Calculated properties

At the MS0 level, Ba2AcLaO4I2 (No. 6) (Amm2 order with 71% unlike pairs) (remark: doubtful: it includes the strain energy of another functional's geometry) shows a total energy minus that of the Amm2 configuration in which 53% of pairs are unlike of -13.03 meV atom⁻¹.